ScZrP$_{2}$ (P4/mmm) by r²SCAN+SOC -> ΔH$_{f}$ -1.64 eV atom⁻¹
Mg$_{2}$YSbO$_{6}$ (R$\bar{3}$) by GGA-PBEsol -> reciprocal of the direction-averaged inverse hole effective mass 1.948 m_e, shear modulus (VRH average) 79.92 GPa, modulus of elasticity (Hill average) 201.6 GPa, elastic stiffness constant C$_{11}$ 276.4 GPa, elastic stiffness constant C$_{12}$ 91.56 GPa
BeZn5S4Te2 (Cm) by GGA-PBEsol -> Debye temperature from elastic constants 304.7 K, reciprocal of the direction-averaged inverse hole effective mass 0.450 m_e
MgRh5 (P-62m) by SevenNet-l3i5 (machine-learned potential) -> average volume per atom 14.5 Å³/atom